potassium sodium selenide (K3NaSe2) [Ibam, orthorhombic] by G₀W₀@r2SCAN (with r2SCAN's spin-orbit coupling added) → calculated G0W0+SOC direct band gap 3.90 eV, calculated difference between the direct and fundamental band gaps (G0W0+SOC) 0.00 eV